First-principles data

When an O atom (bonded to 2 In and 1 Ga; 2.86 Å from the defect) at interstitial H (charge +1; as a hydroxyl; nearest metals Ga at 2.2 Å, Ga at 2.5 Å, In at 2.7 Å, In at 2.8 Å and Ga at 2.8 Å) in amorphous In-Ga oxide (In:Ga = 2:1) is calculated with r2SCAN (remark: not checked against measurements; a learned potential made the glass; without the cell's charged background, about 0.2 eV higher per unit of positive charge; with the core hole its sign may differ), the initial-state O 1s core-level binding energy shift relative to the O average in the defect-free film is -0.01 eV and the initial-state ΔBE(O 1s) vs. the same atom without the defect is -0.05 eV.

When an O atom (bonded to 3 Ga; 2.74 Å from the defect) at an O vacancy holding one H (charge +1; as H on metal; the missing O was bonded to 3 Ga; nearest metals Ga at 1.9 Å, Ga at 1.9 Å, Ga at 2.2 Å, Ga at 3.2 Å and Ga at 3.4 Å) in amorphous form of Ga2O3 is calculated with r2SCAN (remark: not checked against measurements; a learned potential made the glass; without the cell's charged background, about 0.2 eV higher per unit of positive charge; with the core hole its sign may differ), the initial-state O 1s core-level binding energy shift relative to the O average in the defect-free film is -0.30 eV and the initial-state ΔBE(O 1s) vs. the same atom without the defect is 0.15 eV.

We ran r2SCAN on an O atom (bonded to 1 In and 3 Zn; 2.85 Å from the defect) at interstitial H (charge -1; as H on metal; nearest metals Zn at 1.7 Å, Zn at 1.7 Å, Zn at 1.7 Å, Zn at 3.3 Å and Zn at 3.4 Å) in amorphous In-Zn mixed oxide with a molar In-to-Zn ratio of 1:5 (remark: not checked against measurements; a learned potential made the glass; usually not the lowest form at this charge; without the cell's charged background, about 0.2 eV higher per unit of positive charge; with the core hole its sign may differ) and found that its initial-state O 1s core-level binding energy shift relative to the O average in the defect-free film is -0.36 eV and its initial-state ΔBE(O 1s) vs. the same atom without the defect is -0.05 eV.

We ran r2SCAN on an O atom (bonded to 1 In, 1 Ga and 1 Zn; to 1 In, 1 Ga and 2 Zn without the defect; 3.72 Å from the defect) at interstitial H (charge +1; as a hydroxyl; nearest metals Zn at 2.3 Å, Zn at 2.5 Å, Ga at 2.7 Å, Ga at 3.0 Å and In at 3.0 Å) in amorphous InGaZnO4 generated with a cooling rate of 270 K/ps (remark: not checked against measurements; a learned potential made the glass; without the cell's charged background, about 0.2 eV higher per unit of positive charge; with the core hole its sign may differ) and found that its initial-state O 1s core-level binding energy shift relative to the O average in the defect-free film is -0.10 eV and its initial-state ΔBE(O 1s) vs. the same atom without the defect is -0.04 eV.